compound  space group  system  method  result
Cs3BiSbBr9  P3m1  +3.38% shear strain between [11-20] and [1-100]  r2SCAN+D3(BJ)  energy relative to the unstrained cell 0.974 meV/atom; shear stress 0.235 GPa
Ta5P6  P6_3/mcm  [11-20] axis strained uniaxially by +2%  PET-OMat-S (machine-learned potential)  energy relative to the unstrained cell 2.594 meV/atom; uniaxial stress, positive in tension 2.526 GPa